{"compound": "hexagonal lanthanum oxide", "system": "vacant O site (Vac_O), charge -1, spin 1/2, on the O site with 6 La at a mean 2.73 Å, about C3v symmetry, nucleus: La with 7 O at 2.37 to 2.82 Å, with the most spin, mean of 3 alike", "method": "r²SCAN on HSE06 geometries", "remark": "this charge is never the stable one; the defect's images may have set the spin's place", "∫(ρ↑ − ρ↓) dV over the atom's Voronoi cell [electrons]": 0.079}
{"compound": "ZrN", "space_group": "Fm-3m", "system": "neutral N vacancy, removed N referred to the pure element", "method": "r²SCAN+rVV10 on rescaled r²SCAN geometries", "remark": "not checked against measurements", "defect formation energy [eV]": 3.60}
{"compound": "Pca2_1 ZrO2:Si with 3.12% Si on the cation sublattice and 1.56% uncompensated O vacancies on the O sublattice", "system": "fully relaxed, single Zr31SiO63 SQS", "method": "r²SCAN+rVV10", "remark": "not checked against measurements", "a-axis lattice constant [angstrom]": 5.270, "lattice constant b [angstrom]": 5.046, "cell length c [angstrom]": 5.053}
{"compound": "surface reaction Ir(C2H4)F5_ads → IrF5_ads + C2H4_ads over Ir(111)", "method": "r²SCAN+rVV10//rev-vdW-DF2", "remark": "the same calculation in rev-vdW-DF2 missed its lab check; only an estimate, as no saddle converged", "E_a from the adsorbed reactant [eV]": 2.02}
{"compound": "SiH(NMe2)3 adsorbed on amorphous HfO2 with 6.7 OH per nm²", "system": "associative (non-dissociative) adsorption at 0.84 nm⁻²", "method": "r²SCAN+rVV10", "remark": "not checked against measurements; one small patch, and a learned potential made the glass", "electronic adsorption energy ΔE_ads, exothermic negative [eV]": -1.25}
{"compound": "first transition state in the aqueous cleavage of the Si-O bond of Si(OH)3-OSiH3 (a cluster model of SiO2) by HO2⁻ (keeping its O-O bond)", "system": "3 further explicit waters, etchant at 1 mol/L, associative path; at this point: Si-O forms", "method": "ωB97M-V/SMD//B3LYP-D4", "Si-O Wiberg bond order (bond to the leaving group)": 0.62, "partial charge on the central Si from IAO population analysis [e]": 1.87, "IAO partial charge of the leaving oxygen atom [e]": -1.04, "Si-O Wiberg bond order (forming bond)": 0.25}
{"compound": "gallium zinc oxide (amorphous, 1 Ga per 1 Zn)", "system": "O atom (bonded to 1 Ga and 2 Zn; 3.70 Å from the defect) at an O vacancy holding one H (charge -1; as H on metal; the missing O was bonded to 2 Ga and 2 Zn; nearest metals Ga at 1.5 Å, Ga at 1.6 Å, Zn at 1.9 Å, Zn at 2.4 Å and Zn at 2.9 Å)", "method": "r2SCAN", "remark": "such values missed their lab check; a learned potential made the glass; metals trap two of the electrons, and in HSE06 such forms are almost never as stable as charge +1", "¹⁷O quadrupolar coupling constant C_Q [MHz]": 3.71, "EFG asymmetry parameter η": 0.15}
{"compound": "CH2CHNH2 adsorbed on the (010) surface of NiSi with mixed Ni/Si termination (lattice parameters b < a < c)", "method": "optB88-vdW//rev-vdW-DF2", "remark": "the same calculation in rev-vdW-DF2 missed its lab check on binding energies", "free energy of adsorption with harmonic vibrational contributions at 200 °C and 10 Pa [eV]": -0.85, "free energy of adsorption with harmonic vibrational contributions at 300 °C and 10 Pa [eV]": -0.55, "free energy of adsorption with harmonic vibrational contributions at 400 °C and 10 Pa [eV]": -0.25}